* Y3Cu9Al2 in C2/m: DFT (r2SCAN) a 13.25 Å, lattice constant b 8.531 Å, unit-cell parameter c 4.159 Å
* HfO2 in Pca21, Sc substituting for Hf, 1 in 8: DFT (r2SCAN) a 5.213 Å, lattice constant b 5.048 Å, unit-cell parameter c 5.086 Å, ⟨d⟩ from the doped site to its 7 NNs 2.172 Å, per-atom volume change ΔV/V_0 0.224 %